First-principles data

r²SCAN run on V2Ag3Au5 (Amm2) finished: spin polarisation near the Fermi level = 18.46 %, largest spin moment on one atom = 2.209 μB
r²SCAN run on MgGeAs2 (Pna21) (remark: without LO-TO splitting) finished: highest zone-center phonon = 296 cm⁻¹